Computed values

* 2H-MoSe2 (space group P63/mmc), interstitial W: DD-RSH-CAM (remark: this charge state isn't settled) distance between W and its nearest neighbor Se in the +3 charge state 2.56 angstrom, distance between W and its nearest neighbor Se in the +2 charge state 2.57 angstrom, distance between W and its nearest neighbor Se in the 0 charge state 2.30 angstrom